DFT results

With PBEsol ΔSCF on r2SCAN+rVV10 geometries, we obtain for a Br atom (bonded to Zn of the surface; accepting 2 H bonds from S) of reacted HBr (split into Br (on Zn) and H (on S)) on zinc-blende ZnS(110), with one H2S for each top Zn, a third of them split into SH and H (coverage 0.82 per nm²) (remark: not checked against measurements; the surface is metastable, as it has a lower form; other products may be lower) a ΔBE(Br 3d5/2) vs. Br bonded to H in HBr(g) of -4.02 eV.

With r2SCAN+rVV10 on rescaled rev-vdW-DF2 geometries, we obtain for Si-terminated hexagonal MoSi2(10-11) with Mg in place of one Si atom 4.5 Å below the surface (remark: the same calculation in rev-vdW-DF2 missed its lab check on pure metals) a substitution energy of Mg for Si relative to bulk Mg and bulk Si of 1.36 eV.